Crystal, Case, Theory, Remark, Solution energy (taking up monoclinic NbON and giving off monoclinic HfO2) [eV per Nb], ΔE_vac(doped) − ΔE_vac(undoped) with ΔE_vac taken as dopant-side face minus far face [eV]
"t-HfO2 (101) slab in vacuum (P42/nmc, 6 cation layers)", "indexed on a 3.6 × 3.6 × 5.2 Å cell, bare, doped with 1 Nb for Hf and 1 N for O per 45 Å² cell, dopants in the second cation layer", LDA on r2SCAN+rVV10 geometries, not checked against measurements; the doped film is only metastable, 0.525, 0.00